With transition-state theory on HSE06-D3(BJ)//r2SCAN+rVV10, we obtain for the reaction [C4H12NSi]* + Mo(PhEt)2 → [C4H12NSi]Mo(PhEt)* + PhEt (Mo(PhEt)2 = bis(ethylbenzene)molybdenum) at a full inhibitor layer of bis(dimethylamino)dimethylsilane (bound by SiMe2(NMe2)2 + H* → SiC4H12N* + C2H7N; 2.1 per nm²) on non-crystalline SiO2 with 4.1 surface OH groups per square nanometer (1.45 nm² cell, gas at 10 Pa) (remark: not checked against measurements; from a constrained structure, not a true saddle; one patch of a glass that a learned potential made; the slab has a lower form; with estimated vibrations) a log10 of the site-normalised net rate (s⁻¹) at 150 °C, parallel reactions not considered of -19.3, a log10 of the site-normalised net rate (s⁻¹) at 250 °C, parallel reactions not considered of -15.7 and a log10 of the site-normalised net rate (s⁻¹) at 350 °C, parallel reactions not considered of -13.4.